ordered ZrW0.5Mo0.5Cr [C2/m]
functional: rVV10
density of states within about 0.2 eV of the Fermi level: 0.609 states/eV per atom

Sc2AuGa3 [P3m1], +3.6% shear strain between [0001] and [11-20]
functional: r²SCAN
density of states within about 0.2 eV of the Fermi level: 0.230 states/eV per atom
energy relative to the unstrained cell: 5.129 meV/atom
shear stress: 2.484 GPa

NbPt6Sn [P4/mmm]
functional: GGA-PBEsol
density of states within about 0.2 eV of the Fermi level: 0.657 states/eV per atom
shear modulus (Hill average): 77.08 GPa
Young's modulus (Hill average): 209.2 GPa
elastic constant C11: 348.8 GPa
elastic constant C12: 200.8 GPa
elastic constant C13: 192.3 GPa

Fe3In [P63/mmc], spins up-up-down
functional: rMS-RPBEl
density of states within about 0.2 eV of the Fermi level: 0.877 states/eV per atom
spin polarisation near the Fermi level: -1.69 %
largest spin moment on one atom: 2.511 μB

NiAg4Al5 [P3m1]
functional: mBEEF
density of states within about 0.2 eV of the Fermi level: 0.360 states/eV per atom

Cd6Au [R-3], on the lattice of Cd6Cu
functional: r2SCAN-L
density of states within about 0.2 eV of the Fermi level: 0.275 states/eV per atom

CoGeSi [P63/mmc]
functional: GGA-PBEsol
density of states within about 0.2 eV of the Fermi level: 0.589 states/eV per atom

AgPt7 [R-3m]
functional: mBEEF
density of states within about 0.2 eV of the Fermi level: 1.504 states/eV per atom

Mg2Ni2Al [Immm]
functional: LDA
density of states within about 0.2 eV of the Fermi level: 0.439 states/eV per atom

TaCoNi [Cmcm]
functional: vdW-DF
density of states within about 0.2 eV of the Fermi level: 0.741 states/eV per atom

NbCo2NiSi5 [P3m1], +1% uniaxial strain along [1-100]
functional: MS1
density of states within about 0.2 eV of the Fermi level: 0.220 states/eV per atom

SrCd5P4 [P-3m1]
functional: GGA-PBEsol
density of states within about 0.2 eV of the Fermi level: 0.096 states/eV per atom

Mg2Pt2Ga [Immm]
functional: GGA-PBEsol
density of states within about 0.2 eV of the Fermi level: 0.310 states/eV per atom

WPd2NiGe2 [P-4m2], at 6 GPa
functional: r²SCAN
density of states within about 0.2 eV of the Fermi level: 0.952 states/eV per atom

CoPd2NiSi4 [Pm]
functional: HSE06
density of states within about 0.2 eV of the Fermi level: 0.166 states/eV per atom

Sc2TiZnN [P4/mmm], -4.5% uniaxial strain along [001]
functional: MS-B86bl
density of states within about 0.2 eV of the Fermi level: 0.634 states/eV per atom
energy relative to the unstrained cell: 29.85 meV/atom
uniaxial stress, positive in tension: -12.91 GPa

Ce2CN2O2 [P-3m1], on the lattice of Yb2CN2O2
functional: PBEsol+SOC
density of states within about 0.2 eV of the Fermi level: 1.442 states/eV per atom
largest spin moment on one atom: 0.783 μB
largest orbital moment on one atom, in size: 0.600 μB

CrPd3Rh5 [Imm2]
functional: GGA-PBEsol
density of states within about 0.2 eV of the Fermi level: 1.140 states/eV per atom
spin polarisation near the Fermi level: 10.97 %
largest spin moment on one atom: 1.047 μB

Pb2CaNP [P4/mmm], on the lattice of Pb2CaNAs
functional: GGA-PBEsol
density of states within about 0.2 eV of the Fermi level: 0.384 states/eV per atom

TiCuAl [Imma]
functional: HSE12s
density of states within about 0.2 eV of the Fermi level: 0.374 states/eV per atom
spin polarisation near the Fermi level: 7.96 %
largest spin moment on one atom: 1.248 μB

SnPtS2Te2 [P2/m]
functional: rev-vdW-DF2
remark: doubtful: it relaxed to a cell whose proportions differ from the given one's by over 8%
density of states within about 0.2 eV of the Fermi level: 0.234 states/eV per atom

Ti2TaAl3 [Cmmm]
functional: WC
density of states within about 0.2 eV of the Fermi level: 0.676 states/eV per atom

USi3 [Pm-3m], +1.5% biaxial strain in the (001) plane, other dimensions held
functional: r2SCAN+rVV10
density of states within about 0.2 eV of the Fermi level: 0.697 states/eV per atom
mean Fermi velocity: 4.460 10⁵ m/s
energy relative to the unstrained cell: 7.039 meV/atom
mean in-plane stress, positive in tension: 4.643 GPa

Mn4FeCo3 [Pmmm]
functional: r²SCAN
density of states within about 0.2 eV of the Fermi level: 0.645 states/eV per atom
spin polarisation near the Fermi level: 84.40 %
largest spin moment on one atom: 3.043 μB